Relaxed structures from a DFT study of anatase TiO2 with 2 In for Ti and 1 Mo for Ti in 16 formula units; lowest arrangement found, stress-free

They can include metastable forms, forms that only their symmetry keeps from distorting, and reference structures, such as a clean host or a free molecule. Many lattices were held, and may come from another functional. Learned potentials proposed many of the starting structures, and made any amorphous part.

A crystal, started in the anatase structure (2 In, 1 Mo, 32 O and 13 Ti atoms), loosely relaxed in PBEsol with the lattice free:
48
Lattice="7.6033 0.0003 0.0062 0.0003 7.579 0.0238 0.0075 0.029 9.8738" pbc="T T T"
O 3.794 1.864 0.248
O 3.795 5.691 0.335
O 7.597 1.679 0.643
O 7.597 5.858 0.63
O 3.801 3.873 1.87
O 3.798 7.47 1.895
O 7.599 3.715 2.154
In 3.796 1.882 2.421
Ti 3.797 5.667 2.411
O 7.599 7.555 2.499
Mo 7.598 1.731 2.615
Ti 7.6 5.515 2.603
O 1.902 5.645 2.931
O 5.692 5.646 2.934
O 1.788 1.928 3.032
O 5.804 1.927 3.035
O 7.599 5.626 4.529
O 3.795 5.733 4.465
O 3.793 1.868 4.621
O 7.597 1.936 4.593
Ti 1.92 5.7 4.91
Ti 5.661 5.701 4.91
Ti 1.935 1.923 5.069
Ti 5.638 1.92 5.07
O 1.932 3.812 5.346
O 5.669 3.811 5.347
O 1.852 7.574 5.372
O 5.737 7.574 5.371
O 1.935 5.702 6.921
O 5.675 5.703 6.921
O 1.906 1.887 6.96
O 5.702 1.885 6.959
Ti 5.767 3.826 7.346
Ti 1.976 3.826 7.354
Ti 1.935 7.542 7.368
Ti 5.677 7.542 7.369
O 3.809 3.809 7.71
O 7.605 3.812 7.656
O 7.605 7.525 7.81
O 3.804 7.57 7.763
O 1.974 3.824 9.286
O 5.635 3.822 9.289
O 1.896 7.593 9.341
O 5.71 7.594 9.343
Ti 7.604 7.541 9.706
Ti 3.803 0.041 9.765
Ti 3.81 3.855 9.765
In 7.607 3.808 9.864

A crystal, started in the anatase structure (2 In, 1 Mo, 32 O and 13 Ti atoms), loosely relaxed in PBEsol with the lattice free:
48
Lattice="7.6006 0.0007 0.0073 0.0007 7.5902 -0.014 0.0088 -0.0171 9.8365" pbc="T T T"
O 3.792 1.88 0.262
O 3.794 5.703 0.338
O 7.594 1.785 0.615
O 7.595 5.8 0.588
O 3.798 3.888 1.873
O 3.795 7.496 1.897
O 7.594 0.041 2.194
O 7.596 3.725 2.194
In 3.792 1.907 2.43
Ti 3.794 5.692 2.396
Ti 7.596 5.809 2.548
Mo 7.593 1.937 2.598
O 1.887 5.677 2.899
O 5.701 5.679 2.902
O 1.784 1.857 3.037
O 5.801 1.859 3.04
O 3.792 5.694 4.438
O 7.594 5.684 4.498
O 3.789 1.851 4.629
O 7.592 1.882 4.572
Ti 1.905 5.652 4.887
Ti 5.664 5.656 4.886
Ti 1.936 1.844 5.08
Ti 5.63 1.843 5.081
O 1.904 3.781 5.313
O 5.693 3.781 5.313
O 1.862 7.551 5.352
O 5.72 7.551 5.35
O 1.927 5.687 6.894
O 5.682 5.69 6.893
O 1.908 1.855 6.962
O 5.698 1.853 6.961
Ti 1.99 3.811 7.313
Ti 5.771 3.812 7.303
Ti 1.915 7.527 7.367
Ti 5.698 7.527 7.369
O 7.604 3.792 7.597
O 3.812 3.788 7.653
O 7.603 7.536 7.82
O 3.803 7.55 7.756
O 1.987 3.801 9.239
O 5.624 3.799 9.243
O 1.885 7.555 9.34
O 5.719 7.556 9.343
Ti 3.811 3.81 9.728
Ti 3.802 -0.008 9.772
In 7.607 3.785 9.782
Ti 7.603 7.531 9.776

A crystal, started in the anatase structure (In2MoTi13O32), relaxed in PBEsol with the lattice free:
{"group": "C2", "cell": {"a": 10.741, "b": 10.741, "c": 9.829, "beta": 90.11}, "sites": [["In", "4c", 0.25, 0.0032, 0.4978], ["Mo", "2b", 0, 0.7531, 0.5], ["O", "4c", 0, 0.7534, 0.2914], ["O", "4c", 0, 0.5039, 0.2002], ["O", "4c", 0.0002, 0.254, 0.7161], ["O", "4c", 0.0005, 0.0032, 0.7994], ["O", "4c", 0.116, 0.6369, 0.4443], ["O", "4c", 0.1163, 0.8692, 0.5556], ["O", "4c", 0.1186, 0.134, 0.4426], ["O", "4c", 0.1191, 0.3717, 0.5574], ["O", "4c", 0.1243, 0.8773, 0.9598], ["O", "4c", 0.1244, 0.1284, 0.0388], ["O", "4c", 0.1246, 0.6284, 0.0396], ["O", "4c", 0.1252, 0.378, 0.9616], ["O", "4c", 0.2493, 0.7529, 0.2], ["O", "4c", 0.2497, 0.503, 0.7236], ["O", "4c", 0.2499, 0.5034, 0.2813], ["O", "4c", 0.25, 0.7535, 0.7992], ["Ti", "2a", 0, 0.0056, 0], ["Ti", "2a", 0, 0.4989, 0], ["Ti", "2b", 0, 0.2538, 0.5], ["Ti", "4c", 0.1192, 0.1339, 0.2451], ["Ti", "4c", 0.1265, 0.6267, 0.2342], ["Ti", "4c", 0.1269, 0.8802, 0.7656], ["Ti", "4c", 0.1288, 0.3819, 0.7565], ["Ti", "4c", 0.2467, 0.2518, 0.0005]]}

A crystal, started in the anatase structure (In2MoTi13O32), relaxed in r2SCAN+rVV10 with the lattice free:
{"group": "C2", "cell": {"a": 10.753, "b": 10.753, "c": 9.792, "beta": 90.1}, "sites": [["In", "4c", 0.2499, 0.0033, 0.4983], ["Mo", "2b", 0, 0.7532, 0.5], ["O", "4c", 0, 0.5038, 0.2011], ["O", "4c", 0.0001, 0.7534, 0.7096], ["O", "4c", 0.0002, 0.2538, 0.7163], ["O", "4c", 0.0005, 0.0033, 0.7986], ["O", "4c", 0.1161, 0.637, 0.4454], ["O", "4c", 0.1163, 0.8694, 0.5545], ["O", "4c", 0.1189, 0.134, 0.4441], ["O", "4c", 0.1194, 0.3723, 0.5559], ["O", "4c", 0.1243, 0.1285, 0.0385], ["O", "4c", 0.1244, 0.8774, 0.9602], ["O", "4c", 0.1246, 0.6284, 0.0394], ["O", "4c", 0.1251, 0.3779, 0.9618], ["O", "4c", 0.2494, 0.753, 0.201], ["O", "4c", 0.2498, 0.5031, 0.7237], ["O", "4c", 0.2499, 0.5034, 0.2805], ["O", "4c", 0.25, 0.2535, 0.2015], ["Ti", "2a", 0, 0.0059, 0], ["Ti", "2a", 0, 0.4987, 0], ["Ti", "2b", 0, 0.2539, 0.5], ["Ti", "4c", 0.12, 0.133, 0.2459], ["Ti", "4c", 0.1265, 0.6268, 0.2344], ["Ti", "4c", 0.127, 0.8803, 0.7655], ["Ti", "4c", 0.1282, 0.3813, 0.7553], ["Ti", "4c", 0.2464, 0.252, 0.0003]]}

A crystal, started in the anatase structure (In2MoTi13O32), relaxed in LDA with the lattice free:
{"group": "P-4m2", "cell": {"a": 7.531, "c": 9.751}, "sites": [["In", "2g", 0, 0.5, 0.5021], ["Mo", "1c", 0.5, 0.5, 0.5], ["O", "2e", 0, 0, 0.2846], ["O", "2f", 0.5, 0.5, 0.2913], ["O", "2g", 0, 0.5, 0.2807], ["O", "2g", 0, 0.5, 0.7238], ["O", "4j", 0, 0.2382, 0.5569], ["O", "4j", 0, 0.2495, 0.9613], ["O", "4k", 0.2511, 0.5, 0.0393], ["O", "4k", 0.2669, 0.5, 0.4441], ["O", "8l", 0.2502, 0.2506, 0.2007], ["Ti", "1d", 0, 0, 0.5], ["Ti", "4h", 0.2469, 0.2469, 0], ["Ti", "4j", 0, 0.2482, 0.7556], ["Ti", "4k", 0.2465, 0.5, 0.2344]]}
